* Sn2PbSi [P3m1]: BEEF-vdW density of states within about 0.2 eV of the Fermi energy 0.203 states/eV per atom
* W-Rh-Al compound W4RhAl5 [#83], in the Ru4RhAl5 lattice: WC density of states within about 0.2 eV of the Fermi energy 0.570 states/eV per atom
* W [Im-3m], +0.5% uniaxial strain along [111]: hybrid DFT (HSE06) density of states within about 0.2 eV of the Fermi energy 0.300 states/eV per atom, Fermi-surface average of vF 9.690 10⁵ m/s
* Fe-Pt-Ni compound FePt2Ni [#123]: DFT (PBEsol) density of states within about 0.2 eV of the Fermi energy 0.889 states/eV per atom, Fermi-surface average of vF 3.120 10⁵ m/s, electron spin polarization in an energy window around EF -55.74 %, largest local magnetic moment (spin contribution) 3.145 Bohr magnetons
* AlZr4InC2 (aluminum zirconium indium carbide) [#187]: DFT (r2SCAN) density of states within about 0.2 eV of the Fermi energy 0.286 states/eV per atom
* Ca-Sc-Ni-Al compound CaScNi2Al4 [#38], in the YScNi2Al4 lattice: WC density of states within about 0.2 eV of the Fermi energy 0.523 states/eV per atom
* hafnium monosulfide [#194]: HSEsol density of states within about 0.2 eV of the Fermi energy 0.270 states/eV per atom, Fermi-surface average of vF 5.109 10⁵ m/s
* LuPt [Cmcm], on the lattice of YPt: DFT (PBEsol) density of states within about 0.2 eV of the Fermi energy 0.625 states/eV per atom, Fermi-surface average of vF 5.043 10⁵ m/s, Drude plasma energy ħω_p averaged over directions 5.001 eV, (ρλ)_avg over directions 12.17 10⁻¹⁶ Ω m²
* NSiTi2 [#166]: LAK density of states within about 0.2 eV of the Fermi energy 0.670 states/eV per atom, Fermi-surface average of vF 4.105 10⁵ m/s
* niobium monoxide [#221], +3% (110) biaxial strain: DFT (LDA) density of states within about 0.2 eV of the Fermi energy 0.426 states/eV per atom, strain energy per atom 32.38 meV atom⁻¹, average of the two in-plane principal stresses (tension taken as positive) 14.06 GPa
* Hf-Zr-Pd compound HfZr3Pd2 [#99], pressurized to 2 GPa: MS-B86bl density of states within about 0.2 eV of the Fermi energy 0.661 states/eV per atom
* Nb-Ir compound NbIr [#123], -0.8% (110) biaxial strain: vdW-DF-cx density of states within about 0.2 eV of the Fermi energy 0.796 states/eV per atom, Fermi-surface average of vF 6.235 10⁵ m/s, strain energy per atom 2.300 meV atom⁻¹, average of the two in-plane principal stresses (tension taken as positive) -2.642 GPa
* Nb-Cd compound NbCd3 [#221]: SCAN density of states within about 0.2 eV of the Fermi energy 0.406 states/eV per atom, Fermi-surface average of vF 4.968 10⁵ m/s
* S3SeTi2 [#6]: DFT (LDA) density of states within about 0.2 eV of the Fermi energy 0.225 states/eV per atom
* Sr-Pt-Zn-Ga compound SrPtZn2Ga [#44]: DFT (LDA) density of states within about 0.2 eV of the Fermi energy 0.429 states/eV per atom
* ruthenium monoboride [#71]: WC density of states within about 0.2 eV of the Fermi energy 0.307 states/eV per atom, Fermi-surface average of vF 6.239 10⁵ m/s
* Zr2AuC (zirconium gold carbide) [#194]: r²SCAN+SOC density of states within about 0.2 eV of the Fermi energy 0.772 states/eV per atom
* ditungsten nitride [#166], pressurized to 8 GPa: hybrid DFT (HSE06) density of states within about 0.2 eV of the Fermi energy 0.420 states/eV per atom, Fermi-surface average of vF 4.864 10⁵ m/s
* CoMoN2 (cobalt molybdenum nitride) [#194], in the CdMoN2 lattice: DFT (r2SCAN) density of states within about 0.2 eV of the Fermi energy 0.212 states/eV per atom, electron spin polarization in an energy window around EF -75.63 %, largest local magnetic moment (spin contribution) 2.557 Bohr magnetons
* Pt-Cu-Al compound PtCuAl [#164]: r²SCAN+SOC density of states within about 0.2 eV of the Fermi energy 0.303 states/eV per atom
* Y-Pb compound YPb2 [#63], +0.75% (100) biaxial strain: HSEsol+SOC density of states within about 0.2 eV of the Fermi energy 0.473 states/eV per atom, strain energy per atom 0.797 meV atom⁻¹, average of the two in-plane principal stresses (tension taken as positive) 0.595 GPa
* VC [Cmcm], on the lattice of VB: hybrid DFT (HSE06) density of states within about 0.2 eV of the Fermi energy 0.482 states/eV per atom, Fermi-surface average of vF 5.616 10⁵ m/s
* ZrRuNiIn [F-43m]: DFT (PBEsol) density of states within about 0.2 eV of the Fermi energy 0.736 states/eV per atom, Fermi-surface average of vF 3.595 10⁵ m/s, Drude plasma energy ħω_p averaged over directions 4.408 eV, (ρλ)_avg over directions 10.02 10⁻¹⁶ Ω m²
* MoNb3C2N2 [P3m1]: HSE12+SOC density of states within about 0.2 eV of the Fermi energy 0.170 states/eV per atom